HSE run on Bi2CsNa5(11-20) surface (space group P3m1), 13.6 Å thick film finished: calculated Eg = 0.24 eV
HSE run on cesium magnesium iodide(10-10) surface (space group P6_3/mmc), 21.1 Å thick film finished: surface energy per unit area = 0.06 J/m²
GGA-PBEsol run on InPt2Sc3 (space group P4/mmm) finished: minimum optical phonon frequency ω_min at the Γ point (imaginary modes negative) = 51.99 cm⁻¹
r2SCAN+D3(BJ) run on CaCu2La2O6 (space group I4/mmm) finished: ΔEf = -2.58 eV/atom
optB88-vdW run on Pt2Ni3 (space group I4/mmm) finished: N(E) within ~0.2 eV of EF = 1.738 states/eV per atom, spin polarisation near the Fermi level = -49.56 %, largest atomic spin magnetic moment = 0.645 μ_B
LDA run on Ni3V(100) surface (space group Pmmn), 6.1 Å thick film finished: N(E) within ~0.2 eV of EF = 0.682 states/eV per atom
MACE-MPA-0 (machine-learned potential) run on La3Y2ScTe6 (space group P-1), S substituting for Te (next to 3 La, 1 Sc and 2 Y), 1 in 18 finished: ΔE_sub = -1.21 eV
LDA run on Ge2OS6Sr2Zn (space group P-42_1m) (remark: doubtful: it includes the strain energy of another functional's geometry) finished: ΔEf = -1.38 eV/atom
optB88-vdW run on Mn4IrPt3Sn4 (space group P-43m) (remark: doubtful: it includes the strain energy of another functional's geometry) finished: ΔEf = -0.22 eV/atom
GGA-PBEsol run on Co7Pd4Ni5 (space group Pmm2) finished: N(E) within ~0.4 eV of EF = 1.138 states/eV per atom, spin polarisation near the Fermi level = -68.90 %, largest atomic spin magnetic moment = 1.855 μ_B
HSE run on YRhSb (space group F-43m) finished: N(E) within ~0.2 eV of EF = 0.748 states/eV per atom, Fermi-surface average of vF = 4.762 10⁵ m/s
optPBE-vdW run on YZr2Zn9 (space group C2/m) finished: N(E) within ~0.4 eV of EF = 0.686 states/eV per atom
r2SCAN+D3(BJ)-ATM run on TiSiSb (space group P4/nmm) finished: ΔEf = -0.52 eV/atom
SCAN+rVV10 run on GaKSe2(001) surface (space group C2/c), 21.4 Å thick film finished: calculated direct gap Eg,dir = 2.833 eV
PET-OMat-S (machine-learned potential) run on Ga4Ni3RhY2 (space group C222), Hg incorporated on the Ga sublattice (site 1 of 3), site fraction 1/12 finished: ΔE_sub = 1.26 eV
GAM run on KPZn(11-20) surface (space group P6_3/mmc), 10.1 Å thick film (remark: doubtful: it includes the strain energy of another functional's geometry) finished: surface energy per unit area = 0.43 J/m²